DFT results

The reaction BuSH → SBu* + H* (by S-H scission, opening one of the surface's Si-O bonds; BuSH = butanethiol) on methylated amorphous SiO2 (a model of SiOCH), with 2.8 Si-CH3 and 1.4 OH per nm² (1.45 nm² cell, gas at 10 Pa) was studied in transition-state theory on HSE06-D3(BJ)//r²SCAN+rVV10 (remark: r2SCAN+rVV10 missed its lab check on sticking probabilities; one patch of a glass that a learned potential made; the slab may have a lower form), where its Arrhenius activation energy of the reaction from the adsorbed state at 250 °C equals 1.38 eV, its log10 k_fwd (k_fwd in s⁻¹, adsorbed reactant) at 250 °C equals -1.7, its decadic logarithm of the reverse reaction rate constant, k in s⁻¹, at 250 °C equals 3.2 and its log10 of the forward rate per site in s⁻¹ at 250 °C, ignoring the reverse reaction equals -6.9.